Calculated properties

Compound  System  Functional  Remark  Result
Ru substituting for Ti at the coincidence interface of C54 TiSi2(001) with Ti-terminated TiN(111)  one solute atom per 1.38 nm², matched at 7:19 surface cells, rotated by 4.2°, TiN strained by -3.1% and -3.6%, with a the shortest axis and c the longest  DFT (r2SCAN)  not checked against measurements; an idealized interface, with no sites tried inside the TiN; may not be fully relaxed; the host has moments that may be an artifact; the interface was relaxed in a higher electronic state; the conductor would break within itself first  E_FS^seg, bulk TiSi₂ substitutional site to TiSi₂ fracture surface (negative if bound) -1.03 eV
amorphous Ga-Zn mixed oxide with a molar Ga-to-Zn ratio of 5:1  O atom (bonded to 2 Ga and 1 Zn at 1.82 to 1.92 Å), quenched structure 4, no defects  r2SCAN with semicore states  such values missed their lab check; a learned potential made the glass  ¹⁷O quadrupolar coupling constant C_Q 4.03 MHz